First-principles data

Y₂FeGaC [P4/mmm, no. 123], (1 1 0) face, terminated by half a plane of Y over FeGaC
functional: DFT (r2SCAN)
outward shift δz of outer Y atoms with respect to mid-slab: -0.14 Å

Rb₂Pt₃US₆ [Fmmm, no. 69], (0 1 1) face, terminated by 2 S over RbS
functional: DFT (r2SCAN)
outward shift δz of outer S atoms with respect to mid-slab: -0.04 Å

DyPdIn [P-62m], (10-10) surface, ending in half a plane of DyPdIn over In
functional: DFT (r2SCAN)
outward shift δz of outer Pd atoms with respect to mid-slab: -0.27 Å
outward shift δz of outer In atoms with respect to mid-slab: 0.13 Å
outward shift δz of outer Dy atoms with respect to mid-slab: -0.34 Å

CuRuF6 [P-1], (010) surface, ending in F over 2 F
functional: DFT (r2SCAN)
outward shift δz of outer F atoms with respect to mid-slab: 0.02 Å

AuRuF₆ [R3̄, no. 148], (112̄0) face, terminated by F over F, F and AuRu
functional: DFT (r2SCAN)
outward shift δz of outer F atoms with respect to mid-slab: -0.73 Å

škáchaite (CaCo(CO₃)₂), (011̄2) face, terminated by half a plane of O over C, O, half a plane of O and CaCo
functional: r2SCAN+U
outward shift δz of outer O atoms with respect to mid-slab: -1.69 Å

Y₃Co [Pnma, no. 62], (0 0 1) face, terminated by Co over Y
functional: DFT (r2SCAN)
outward shift δz of outer Co atoms with respect to mid-slab: -1.23 Å

CdZn2Te3 [Cc], (010) surface, ending in CdZnTe over Te
functional: r2SCAN+rVV10
outward shift δz of outer Cd atoms with respect to mid-slab: -0.55 Å
outward shift δz of outer Zn atoms with respect to mid-slab: -0.59 Å
outward shift δz of outer Te atoms with respect to mid-slab: 0.18 Å

SmCuS₂ [P2₁/c, no. 14], (0 0 1) face, terminated by half a plane of S over Cu
functional: DFT (r2SCAN)
outward shift δz of outer S atoms with respect to mid-slab: -0.05 Å

CaCu₂F₈ [I422, no. 97], (1 0 1) face, terminated by F over F
functional: DFT (r2SCAN)
outward shift δz of outer F atoms with respect to mid-slab: -0.29 Å

erbium orthovanadate [I4₁/amd, no. 141], (1 0 1) face, terminated by Er over 2 O
functional: DFT (r2SCAN)
outward shift δz of outer Er atoms with respect to mid-slab: -0.37 Å

Ag2Zn [I4/mmm], (101) surface, ending in Ag over Zn
functional: DFT (r2SCAN)
outward shift δz of outer Ag atoms with respect to mid-slab: -0.13 Å